DFT results

According to PBEsol, K3BO3 [P63/m] has a lowest optical phonon frequency at Γ (imaginary shown as negative) of 62.91 cm^-1, an average ε∞ of 2.090 and a long-wavelength index of refraction (isotropic average) of 1.446.